{"formula": "CH3O* → CH3* + O* on the Al-terminated Ni2Al3(10-11) surface", "xc": "r2SCAN+rVV10//rev-vdW-DF2", "remark": "the same calculation in rev-vdW-DF2 missed its lab check", "activation barrier from the adsorbed reactant [eV]": 1.66}
{"formula": "a regular Hf-O bond near the interface of orthorhombic HfO2(100) on amorphous SiO2", "case": "0.6 Å into the orthorhombic HfO2 from interface 1, total charge 0, reaction: Hf-O + H2O → Hf-OH + H-O", "xc": "RPBE", "remark": "one path at one site in one model; not checked against measurements", "energy of the initial state relative to the neutral site alone and H2O in the gas [eV]": 0.01, "energy of the final state relative to the neutral site alone and H2O in the gas [eV]": 0.63}
{"formula": "a-InZnO (In:Zn = 5:1)", "case": "Zn atom (bonded to 5 O; 3.71 Å from the defect) at an O vacancy holding two H (charge 0; as two H on metals; the missing O was bonded to 3 In; nearest metals In at 2.0 Å, In at 2.1 Å, In at 2.2 Å, In at 3.3 Å and Zn at 3.3 Å)", "xc": "HSE06 on r2SCAN geometries", "remark": "such values missed their lab check; a learned potential made the glass", "quadrupole coupling C_Q of ⁶⁷Zn [MHz]": -23.4}
{"formula": "the reaction Al(CH3)2Cl* → Al(CH3)Cl* + CH3* on Al-terminated NiAl(100)", "xc": "optB88-vdW//rev-vdW-DF2", "remark": "the same calculation in rev-vdW-DF2 missed its lab check; it probably has a faster way to split; the top lies below the separated reactants or products", "activation barrier from the adsorbed reactant [eV]": -0.01, "energy of the transition state relative to the gas-phase reactant [eV]": -2.02}
{"formula": "Ru2Al3", "sg": "I4/mmm", "case": "vacancy-assisted scandium migration, substitutional on the Al site, paired with an Al vacancy, chemical potentials limited by the elemental phases or spontaneous vacancy formation, competing compounds neglected", "xc": "PBEsol on r2SCAN geometries", "remark": "the same calculation in r2SCAN missed its lab check; an upper bound; diffusion in real samples may be far faster", "activation energy of diffusion with equilibrium vacancies (Ru-rich) [eV]": 3.11, "activation energy of diffusion with equilibrium vacancies (Al-rich) [eV]": 4.23}
{"formula": "aqueous conversion of [WO2(C4H4O5)(OH)]⁻ (distorted octahedral, singlet, ligand bound by 1 alcohol O and 2 carboxyl O, protonated at carboxyl O) to [WO2(C4H4O5)(OH)]⁻ (trigonal bipyramidal, singlet, ligand bound by 1 alcohol O and 1 carboxyl O, protonated at carboxyl O)", "case": "ligand, in any protonation state: L-malate", "xc": "ωB97M-V/SMD//B3LYP-D4 with no outer waters", "remark": "not checked against measurements", "standard Gibbs energy change at 25 °C [kJ/mol]": 10.2}
{"formula": "diamond cubic Si", "sg": "Fd-3m", "case": "W on Si's site, charge -1, 1 unpaired electron", "xc": "HSE06", "remark": "from a small supercell, whose images affect the defect strongly; the force constants are rough", "stretching force constant between W and Si (the 4 nearest Si) [eV/Å²]": 11.6}
{"formula": "a-GaZnO (Ga:Zn = 1:5)", "case": "Zn atom (neighbours O at 2.00, 2.08 and 2.19 Å; H at 1.69 Å; nearest metal Zn at 2.71 Å; 1.69 Å from the defect) at an O vacancy with one H 2.8 Å away (charge -1; as H on metal; the missing O was bonded to 1 Ga and 2 Zn; the metals nearest to the vacant site are Zn at 1.5 Å, Ga at 1.6 Å, Zn at 1.9 Å, Zn at 3.2 Å and Zn at 3.5 Å)", "xc": "HSE06 ΔSCF on r2SCAN geometries", "remark": "not checked against measurements; a learned potential made the glass; metals trap two of the electrons, and in HSE06 such forms are almost never as stable as charge +1; without the cell's charged background, about 0.2 eV higher per unit of positive charge", "core-level Zn 2p binding-energy shift (relative to its element's mean in the defect-free film) [eV]": 0.12}
{"formula": "gas-phase abstraction Rh(MeCp)(chd) + Cl → Rh(cyclo[CH2CHCHCHCHCH])(MeCp) + HCl", "case": "chd: 1,3-cyclohexadiene", "xc": "ωB97X-D3(BJ)", "Hirshfeld charge on the Rh in the first product [e]": 0.30, "Cl-H distance (new bond in the second product) [Å]": 1.28, "Cl-H Mayer bond order (new bond in the second product)": 0.99, "Hirshfeld charge on the Cl in the second product [e]": -0.13}
{"formula": "low-density amorphous InGaZnO4 (5.53 g/cm³)", "case": "O atom (bonded to 1 In, 1 Ga and 1 Zn; to 2 In, 1 Ga and 1 Zn without the defect; 3.57 Å from the defect) at an O vacancy with one H 2.7 Å away (charge -1; as H on metal; the missing O was bonded to 1 Ga and 2 Zn; the metals nearest to the vacant site are Ga at 1.4 Å, Zn at 1.8 Å, Ga at 2.9 Å, Zn at 3.4 Å and Ga at 3.7 Å)", "xc": "HSE06 on r2SCAN geometries", "remark": "such values missed their lab check; a learned potential made the glass; metals trap two of the electrons, and in HSE06 such forms are almost never as stable as charge +1", "quadrupole coupling C_Q of ¹⁷O [MHz]": 4.08}
{"formula": "hydrogenated amorphous silicon (a-Si:H) containing 10% hydrogen (H12Si108 supercell)", "case": "reaction Si-H + HBr → Si-Br + H2 of one molecule with one Si-H bond, arithmetic mean across 3 typical bonds", "xc": "r2SCAN+rVV10", "remark": "this method missed its lab check on reaction energies; a learned potential made the glass; some cells of the glass have a lower form", "reaction energy (from the free gas and the empty glass, with the by-product removed to the gas, negative if favourable) [eV]": -0.21}
{"formula": "amorphous WSi2 with one W atom replaced by Hf", "case": "sample mean, one value per site", "xc": "RPBE on r2SCAN geometries", "remark": "not checked against measurements; a learned potential made the glass; other atoms move most in some hops; sites were chosen for an easy hop of the host's atom", "barrier to hop into a neighbouring W vacancy [eV]": 0.74}
{"formula": "the gas-phase dissociation Cr(CO)5(PH3) → Cr(CO)4(PH3) + CO", "xc": "B2GP-PLYP-D3(BJ)//ωB97X-D3(BJ)", "remark": "not checked against measurements", "bond dissociation energy at 0 K [eV]": 2.07}
{"formula": "bare hexagonal La2O3(0001)", "case": "ordered monolayer of the sulfonic acid C4H10O3S (R-SO3H → RSO3* + H*, R = butyl, H* on a surface anion), 2.99 molecules per nm², 2 per cell", "xc": "BEEF-vdW on rev-vdW-DF2 geometries", "remark": "not checked against measurements; includes a rearrangement of the surface", "reaction energy per molecule (from the uncoated surface and the gas, negative if favourable) [eV]": -2.49}
{"formula": "third transition state in the aqueous cleavage of the Hf-O bond of Hf(OH)3-OTi(OH)3 (a cluster model of doped or mixed HfO2) by HCl", "case": "3 further explicit waters, etchant at 1 mol/L, its parts already together, a path on which the metal first binds the new group; at this point: Hf-O breaks", "xc": "B3LYP-D4/C-PCM", "Hf-O distance (bond to the leaving group) [Å]": 2.804, "magnitude of the imaginary frequency [cm-1]": 70}
{"formula": "Sc-doped polar orthorhombic HfO2 (Pca2₁) with Sc on 6.25% of cation sites and charge-compensating vacancies on 1.56% of O sites", "case": "film orientation (111), +2% biaxial strain, single quasi-random Hf30Sc2O63 supercell, lowest unconstrained path located for switching 32 formula units", "xc": "r2SCAN", "remark": "not checked against measurements; the path passes a structure below both polar states", "switching barrier [meV per formula unit]": 23.6}
{"formula": "a-InGaO (In:Ga = 2:1)", "case": "Ga atom (bonded to 5 O; 2.91 Å from the defect) at an O vacancy holding one H (charge -1; as H on metal; the missing O was bonded to 2 In and 2 Ga; nearest metals In at 1.6 Å, In at 2.0 Å, Ga at 2.2 Å, Ga at 3.0 Å and Ga at 3.3 Å)", "xc": "r2SCAN", "remark": "such values missed their lab check; a learned potential made the glass; it may ionize in a larger cell; metals trap two of the electrons, and in HSE06 such forms are almost never as stable as charge +1; includes a lasting rearrangement of the glass", "quadrupole coupling C_Q of ⁷¹Ga [MHz]": -19.8, "field-gradient asymmetry η": 0.54}
{"formula": "non-crystalline In–Ga–Zn oxide with [In]:[Ga]:[Zn] = 2:1:3", "case": "In atom (neighbours O at 2.15, 2.17, 2.23, 2.24 and 2.26 Å; H at 1.74 Å; nearest metal Zn at 3.00 Å; 1.74 Å from the defect) at an O vacancy holding one H (charge -1; as H on metal; the missing O was bonded to 1 In, 1 Ga and 1 Zn; nearest metals Zn at 1.7 Å, Ga at 1.7 Å, In at 2.3 Å, In at 2.8 Å and Zn at 3.2 Å)", "xc": "LAK on r2SCAN geometries", "remark": "such values missed their lab check, which had only other elements; a learned potential made the glass; it may ionize in a larger cell; metals trap two of the electrons, and in HSE06 such forms are almost never as stable as charge +1", "quadrupole coupling C_Q of ¹¹⁵In [MHz]": -335, "field-gradient asymmetry η": 0.31}
{"formula": "surface step NH3* + Cl* → NH2* + HCl* on the Sc/Si-terminated (010) surface of ScSi, indexed with axes c < a < b", "xc": "optB88-vdW//rev-vdW-DF2", "remark": "the same calculation in rev-vdW-DF2 missed its lab check; freeing the products takes more than this barrier; the path's real top is probably higher; only an estimate, as no saddle converged; a reactant or product has no intact minimum", "activation barrier from the separately adsorbed reactants [eV]": 1.82}
{"formula": "MoSi2", "sg": "I4/mmm", "case": "Co migration by the vacancy mechanism, on Si's site, paired with a vacancy of Si", "xc": "PBEsol on r2SCAN geometries", "remark": "the same calculation in r2SCAN missed its lab check; may not be converged with the cell's size; an upper bound", "activation energy of diffusion at a fixed vacancy concentration [eV]": 0.54}
{"formula": "reaction SiH3CH3* → CH3* + SiH3* on Si-terminated PtSi(011) (axes b < a < c) precovered with 17.7 Pt per nm²", "case": "A = 1.58 nm²", "xc": "harmonic transition-state theory on rev-vdW-DF2", "remark": "this method missed its lab check on clean surfaces' barriers; an adsorbed state may be short-lived; it may split as it lands; only an estimate, as no saddle converged", "log10 of the forward rate constant in s⁻¹ (200 °C)": 5.4, "log10 of the forward rate constant in s⁻¹ (300 °C)": 6.3, "log10 of the forward rate constant in s⁻¹ (400 °C)": 7.0}
{"formula": "atomic F adsorbate on the Cu(110) slab", "case": "1.8 F/nm², most stable site", "xc": "rev-vdW-DF2", "remark": "this method missed its lab check on pure metals; has an imaginary mode, so a lower structure may lie near", "adsorption energy (F taken from gaseous HF minus ½ H2, negative if exothermic) [eV]": -0.54}
{"formula": "α-cristobalite SiO2(101) with a single-silanol density of 4.9 nm⁻²", "case": "band of the N-H stretch of hydrogen-bonded NH2 bonded to Mo (one mode per cell) at the reacting site after the step O-MoOCl3* + NH3 → O-MoOCl2(NH2)* + HCl (earlier: MoOCl4 binds at O-H and loses Cl as HCl), simulation cell of 1.6 nm²", "xc": "PBEsol", "remark": "the product may have lower forms", "mean length of the stretching bonds [Å]": 1.042}
{"formula": "gaseous BMe2Ph", "case": "name: dimethyl(phenyl)borane", "xc": "PBE0-D3(BJ)//ωB97X-D3(BJ)", "remark": "not checked against measurements; more diffuse functions might bind the anion more", "adiabatic electron affinity [eV]": 0.17, "anion vertical detachment energy [eV]": 0.31}